First-principles data

Ga-Zn-O in the amorphous phase (Ga:Zn at. ratio 1:1), O atom (bonded to 1 Ga and 2 Zn; 2.83 Å from the defect) at interstitial H (charge -1; as H on metal; nearest metals Zn at 1.6 Å, Zn at 1.8 Å, Ga at 3.1 Å, Ga at 3.1 Å and Zn at 3.3 Å) by LAK on r2SCAN geometries (remark: such values missed their lab check; a learned potential made the glass; usually not the lowest form at this charge) → ¹⁷O quadrupolar coupling constant C_Q 4.11 MHz
antipolar orthorhombic (Pbca) Hf0.5Zr0.5O2 with Mg on 6.25% of the cation sites and W on 6.25% of the cation sites, stress-free, one quasi-random Hf14Zr14Mg2W2O64 cell by HSE06 on r2SCAN+rVV10 geometries (remark: not checked against measurements) → ΔE_HOMO relative to the polar Pca2_1 phase, aligned at the anions -0.10 eV, ΔE_CBM vs polar Pca21 phase (anion alignment) -0.09 eV
homogeneous gas-phase protolytic reaction between CuCl and HBr producing CuBr and HCl by ωB97X-D3(BJ) → length of the newly formed Cu–Br bond in the first product 2.21 Å, Mayer's bond order for the new copper-bromine bond in the first-listed product 0.95, Hirshfeld charge q(Cu) in the first product 0.40 e, H-Cl distance (new bond, second product) 1.28 Å, Mayer's bond order for the new hydrogen-chlorine bond in the second-listed product 0.99
the gas-phase abstraction Cu(iPr-amd) + NH2 → Cu(CH3CH(CH3)NC(CH3)NC(CH3)CH3) + NH3, iPr-amd: N,N'-diisopropylacetamidinate by PBE0-D3(BJ)//ωB97X-D3(BJ) (remark: the same calculation in ωB97M-V missed its lab check on transition metals' reaction enthalpies) → H(products) − H(reactants) at 298 K -118.4 kJ/mol
amorphous 2:1:2 indium-gallium-zinc oxide, In atom (bonded to 5 O; 3.23 Å from the defect) at interstitial H (charge -1; as H on metal; nearest metals Zn at 1.7 Å, Zn at 1.7 Å, In at 3.2 Å, In at 3.2 Å and Zn at 3.5 Å) by LAK on r2SCAN geometries (remark: such values missed their lab check, which had only other elements; a learned potential made the glass; usually not the lowest form at this charge) → C_Q(¹¹⁵In) -209 MHz
a shorted capacitor of polar (Pca21) ZrO2 (001) between W(110) electrodes, 8 cation planes thick, bcc W strained to fit the film, abrupt single-domain model, polarization counted from cubic fluorite, with 1/2 O added for each outermost cation at its top interface, at the bottom electrode by PBEsol on r2SCAN+rVV10 geometries (remark: the same calculation in r2SCAN+rVV10 missed its lab check; includes any change in the interface's bonding) → electron barrier change ΔΦ_n upon polarization switching (away from the electrode minus toward it) -0.35 eV
amorphous In3GaZn2O8 with an amorphous Al2O3 overlayer, O atom (bonded to 1 Zn at 1.98 Å and 3 In at 2.14 to 2.36 Å; 4.6 Å from the defect's centre; 2.5 Å into the amorphous In3GaZn2O8 from the interface) at an O vacancy (charge +2; 5.2 Å into the amorphous In3GaZn2O8 from the interface) in a stack by HSE06 ΔSCF (remark: atoms' shifts narrowly missed their lab check; one small model of the interface; includes a wider rearrangement of the stack) → oxygen 1s binding energy minus its average over the interior of the amorphous In3GaZn2O8 lacking the defect 0.38 eV
amorphous HfO2 with 6.7 OH/nm², band of the Hf-O stretch of O bonded to Hf and Mo (mixed with the Mo-O stretch of OH bonded to Hf and Mo; Hf-O stretch of OH bonded to Hf and Mo; the higher in wavenumber of 2 such; one mode per cell) at the reacting site after the step O-H* + MoO2Cl2 → O-MoO2Cl* + HCl, cell area 1.2 nm² by DFT (PBEsol) (remark: not checked against measurements; one small patch, and a learned potential made the glass; the product may have lower forms) → infrared intensity per cell for polarization perpendicular to the surface 0.3 km/mol